A vanadium dopant on a Zn site in ZnInGaO4 [R3m] was studied in HSE06 (remark: this method missed its lab check on levels), where its zero phonon line (hole capture at charge +2) equals 1.55 eV, its relaxation energy (hole capture at charge +2) equals 1.27 eV, its mean phonon energy (hole capture at charge +2) equals 69 meV, its lower bound on the Huang Rhys factor (hole capture at charge +2) equals 18.4 and its classical barrier to nonradiative capture (hole capture at charge +2) equals 0.02 eV. An In atom (bonded to 5 O at 2.11 to 2.24 Å) (the higher in coupling of 2 such) in amorphous In-Ga-Zn oxide (In:Ga:Zn = 2:1:1) (defect-free, quenched sample 2) was studied in r²SCAN with semicore states (remark: such values missed their lab check, which had only other elements; a learned potential made the glass), where its quadrupole coupling C_Q of ¹¹⁵In equals 252 MHz. Within HSE06 on r²SCAN+rVV10 geometries, m-HfO2 (P21/c) (σij = 0 for all components) (remark: not checked against measurements) is found to have an energy relative to the polar Pca21 phase of -69.3 meV per formula unit. Within r²SCAN+rVV10//rev-vdW-DF2, the surface reaction CH3OH* + O* ⟶ CH3O* + OH* on the Ru(10-15) slab (remark: not checked against measurements) is found to have a reaction energy (each species adsorbed separately) of -0.45 eV. Ga diffusing by the vacancy mechanism in CuAl2 [I4/mcm] (substitutional on the Al site, paired with V_Al) was studied in RPBE on r²SCAN geometries (remark: the same calculation in r2SCAN missed its lab check; an upper bound), where its activation energy of diffusion at a fixed vacancy concentration equals 0.52 eV. RuO4 on a Si(100)-(2×1) slab whose dimer atoms each carry one Cl (coverage 0.85 per nm², reacted: split into Ru (on Si) and 4 × O (on Si), 4 Ru-O bonds opened) was studied in RPBE-D3//r²SCAN+rVV10 (remark: not checked against measurements; other products may be lower), where its reactive adsorption energy from the gas (negative if exothermic) equals -4.79 eV. Within r²SCAN+rVV10, the reaction Sr-O + H2O → Sr-OH + H-O of one molecule with one Sr-O bond in SrTiO3 in the amorphous state (at one 2.63 Å bond picked for a low transition state, with the attacked Sr bonded to 7 O, and the leaving O to 1 Ti and 3 Sr at angles of 90°, 118° and 145° to the bond, at the transition state) (remark: a learned potential made the glass; other bonds change too; the attacked bond doesn't fully break) is found to have a Bader charge of the attacked Sr of 1.62 e, a Bader charge of the leaving O of -1.31 e, a Bader charge of the molecule's O of -1.35 e and a Bader charge of the transferred H of 0.60 e. The reaction AlCl3* + NH3(g) → AlCl3(NH3)* at a top Al atom (originally bonded to 3 O) on bare amorphous Al2O3 (1.11 nm² cell) was studied in RPBE//r²SCAN+rVV10 (remark: not checked against measurements; a state may be metastable; one patch of a glass that a learned potential made), where its reaction energy of the ligand's uptake equals -0.89 eV. Within HSE06+D3(BJ)//r²SCAN+rVV10, a 6-atom Ir nanocluster on the (101) face of α-cristobalite SiO2 carrying 2.4 Me3SiO groups/nm² and 2.4 OH groups/nm² (most favorable adsorption geometry found, cluster unreacted with the surface) (remark: the same calculation in r2SCAN+rVV10 missed its lab check; may include a change of the surface itself; an atom lies within the surface; rests on an intact structure that is metastable against reacting with the surface) is found to have a binding energy per atom against isolated adatoms (positive if bound) of 2.19 eV, a binding energy per atom against free atoms (positive if bound) of 3.85 eV and an energy to split into adsorbed clusters of 4 and 2 atoms of 4.15 eV. the 180° domain wall on (11-20) in R3c LiTaO3 (the Y wall, at -3% biaxial strain across the polar axis) was studied in r²SCAN+rVV10, where its wall width 2ξ of a tanh profile equals 2.7 Å. N substituting for O at the 180° domain wall on (010) in ferroelectric orthorhombic (Pca2_1) Hf0.5Zr0.5O2 (DW with no tetragonal-mode reversal or polar-layer shift, alternating (001) cation planes, charge state -1, 4-coordinate O site at (0.25, 0.25, 0.25) of the nonpolar parent, 53 Å² of DW per defect, DW migration with O kept inside its cation tetrahedron) was studied in HSE06 on r²SCAN+rVV10 geometries (remark: not checked against measurements), where its barrier for the same area of wall without the defect equals 0.145 eV. B on Si's site next to C on Si's site in β-Si3N4 [P63/m] (charge 0, spin 1/2, about C1 symmetry) was studied in PBEsol on HSE06 geometries, where its net spin on all the B atoms equals 0.00 electrons, its net spin on all the C atoms equals 0.00 electrons, its net spin on all the N atoms equals 0.97 electrons and its net spin on all the Si atoms equals 0.03 electrons. Within r²SCAN+rVV10//rev-vdW-DF2, Al–H bond scission of AlH* to Al* + H* over Ir(111) (remark: this method puts whole depositions too far uphill) is found to have a reaction energy (each species adsorbed separately) of -0.06 eV. the gas-phase electron-impact dissociative ionization HfCl3(NSi2H6) + e⁻ → NSi2H6⁺ (rearranged) + HfCl3 + 2e⁻ was studied in r²SCAN-D4//ωB97X-D3(BJ) (remark: not checked against measurements), where its thermochemical threshold energy at 0 K equals 10.82 eV. Ir_4 cluster supported on a MoS2 monolayer (most favorable adsorption geometry found, cluster unreacted with the surface) was studied in HSE06+D3(BJ)//r²SCAN+rVV10 (remark: the same calculation in r2SCAN+rVV10 missed its lab check), where its binding energy per atom against isolated adatoms (positive if bound) equals 1.20 eV and its binding energy per atom against free atoms (positive if bound) equals 4.28 eV. Within HSE06, interstitial O in Si2CN4 [Aea2] (remark: a lower state may be missing; the host's gap may be too narrow; this method missed its lab check) is found to have a transition level above valence band (0/-2) of 2.89 eV and a transition level below conduction band (0/-2) of 2.93 eV.